compound & space group & case & functional & result \\
\hline
MgTe & F-43m & -4.5% uniaxial strain along [111] & PET-MAD-S 1.6 (machine-learned potential) & energy relative to the unstrained cell 9.853 meV/atom; uniaxial stress, positive in tension -2.049 GPa \\
RhYH6 & R-3m & -3% uniaxial strain along [0001] & SevenNet-0 (machine-learned potential) & energy relative to the unstrained cell 2.612 meV/atom; uniaxial stress, positive in tension -3.172 GPa \\
FeZr2Hf4As2 & Amm2 & -1% uniaxial strain along [010] & MACE-MPA-0 (machine-learned potential) & energy relative to the unstrained cell 0.855 meV/atom; uniaxial stress, positive in tension -1.449 GPa \\
AgBC4PN3 & R3m & +2.4% uniaxial strain along [11-20] & PET-OMat-S (machine-learned potential) & energy relative to the unstrained cell 0.021 meV/atom; uniaxial stress, positive in tension 0.214 GPa \\
C6H8N2O2 & P21/c & -2% biaxial strain in the (010) plane & PET-OMAD-S+D3(BJ) (machine-learned potential) & energy relative to the unstrained cell 0.784 meV/atom; mean in-plane stress, positive in tension -0.746 GPa \\
AlAsO4 & C2221 & -1% biaxial strain in the (001) plane & SevenNet-l3i5 (machine-learned potential) & energy relative to the unstrained cell 0.437 meV/atom; mean in-plane stress, positive in tension -0.434 GPa \\
Mg2Ga2S5 & P-3m1 & -1% biaxial strain in the (0001) plane & r²SCAN+D3(BJ) & energy relative to the unstrained cell 2.125 meV/atom; mean in-plane stress, positive in tension -1.641 GPa \\
Co3PtNi2 & P2/m & +1.5% uniaxial strain along [010] & PET-OMat-S (machine-learned potential) & energy relative to the unstrained cell 2.343 meV/atom; uniaxial stress, positive in tension 4.079 GPa \\
AgLa5S8 & I-4 & +1.6% biaxial strain in the (100) plane, other dimensions held & DFT-PBEsol & energy relative to the unstrained cell 4.975 meV/atom; mean in-plane stress, positive in tension 2.336 GPa \\
NiBaO2 & Cmcm & +1.6% biaxial strain in the (100) plane & MACE-MPA-0 (machine-learned potential) & energy relative to the unstrained cell 4.308 meV/atom; mean in-plane stress, positive in tension 2.494 GPa \\
Mn2NiPdAl4 & Pmmm & +1.5% biaxial strain in the (001) plane & MACE-MPA-0 (machine-learned potential) & energy relative to the unstrained cell 3.117 meV/atom; mean in-plane stress, positive in tension 2.516 GPa \\
ordered Mo0.5W0.5O3 & P4mm & -2.4% uniaxial strain along [110] & SevenNet-l3i5 (machine-learned potential) & energy relative to the unstrained cell 11.40 meV/atom; uniaxial stress, positive in tension -10.31 GPa \\
ordered Cd0.25Hg0.75S & R3m & +2.4% uniaxial strain along [11-20], other dimensions held & Stillinger-Weber (force field) & energy relative to the unstrained cell 4.705 meV/atom; uniaxial stress, positive in tension 2.469 GPa \\
BiCuO2 & P21/m & -2.25% biaxial strain in the (001) plane, other dimensions held & DFT-PBEsol & energy relative to the unstrained cell 8.114 meV/atom; mean in-plane stress, positive in tension -3.401 GPa \\
Hg4BeSe5 & I-4 & +0.8% biaxial strain in the (100) plane & DFT-PBEsol & energy relative to the unstrained cell 0.564 meV/atom; mean in-plane stress, positive in tension 0.462 GPa \\
Ti2YLiO6 & R3 & +1% uniaxial strain along [11-20] & DFT-PBEsol & energy relative to the unstrained cell 0.513 meV/atom; uniaxial stress, positive in tension 1.661 GPa \\
rhombohedral AlBiO3 & R3c & -0.5% biaxial strain in the (11-20) plane & DFT-PBEsol & energy relative to the unstrained cell 0.606 meV/atom; mean in-plane stress, positive in tension -1.405 GPa \\
PtPdGeSi & Pm & +2% uniaxial strain along [001], other dimensions held & SevenNet-l3i5 (machine-learned potential) & energy relative to the unstrained cell 3.433 meV/atom; uniaxial stress, positive in tension 3.352 GPa \\
ordered Ba0.5Sr0.5ZrAs2O8 & C2/m & +3.6% shear strain between [010] and [001] & DFT (r2SCAN) & energy relative to the unstrained cell 1.882 meV/atom; shear stress 1.072 GPa \\
scheelite-type MoBaO4 & I41/a & -1.5% biaxial strain in the (001) plane & DFT-PBEsol & energy relative to the unstrained cell 2.703 meV/atom; mean in-plane stress, positive in tension -1.685 GPa \\
zinc-blende HgSe & F-43m & +1.2% shear strain between [110] and [001] & DFT (r2SCAN) & energy relative to the unstrained cell 0.265 meV/atom; shear stress 0.245 GPa \\
ordered In2Al0.5Ga2.5As4Bi & C2 & +2.25% shear strain between [010] and [100] & DFT-PBEsol & energy relative to the unstrained cell 1.552 meV/atom; shear stress 0.834 GPa \\
Al3NiCo4 & P4mm & +1.12% shear strain between [001] and [100] & PET-OMat-S (machine-learned potential) & energy relative to the unstrained cell 0.557 meV/atom; shear stress 1.324 GPa \\
Pb6SSe4Te & P3m1 & +1.2% biaxial strain in the (0001) plane & SevenNet-0 (machine-learned potential) & energy relative to the unstrained cell 1.271 meV/atom; mean in-plane stress, positive in tension 0.547 GPa \\
Ga7N3As3Sb & Imm2 & +1% uniaxial strain along [100] & SOGGA11 & energy relative to the unstrained cell -0.105 meV/atom; uniaxial stress, positive in tension 0.864 GPa \\
stannite HgCu2GeS4 & I-42m & +1% uniaxial strain along [100] & DFT (r2SCAN) & energy relative to the unstrained cell 0.313 meV/atom; uniaxial stress, positive in tension 0.510 GPa \\
V5Si & Cmmm & +1% biaxial strain in the (001) plane & PET-MAD-S 1.6 (machine-learned potential) & energy relative to the unstrained cell 2.464 meV/atom; mean in-plane stress, positive in tension 2.892 GPa \\
InSiS3 & P-31m & +1% uniaxial strain along [1-100] & rev-vdW-DF2 & energy relative to the unstrained cell 0.655 meV/atom; uniaxial stress, positive in tension 0.981 GPa \\
Sc2OS2 & P4/nmm & +3.6% biaxial strain in the (001) plane & SevenNet-0 (machine-learned potential) & energy relative to the unstrained cell 24.33 meV/atom; mean in-plane stress, positive in tension 5.870 GPa \\
ordered Cd0.4Mg0.6S0.6Se0.4 & Imm2 & +1.6% biaxial strain in the (010) plane & DFT (r2SCAN) & energy relative to the unstrained cell 3.347 meV/atom; mean in-plane stress, positive in tension 1.421 GPa \\
Sn2GeSe6 & - & sheet, +1% biaxial strain in its plane & DFT-PBEsol & energy relative to the unstrained cell 1.904 meV/atom; mean in-plane stress, positive in tension 0.830 N/m \\
NiAl2 & C2/m & -0.75% biaxial strain in the (100) plane & EAM (force field) & energy relative to the unstrained cell 1.220 meV/atom; mean in-plane stress, positive in tension -1.979 GPa \\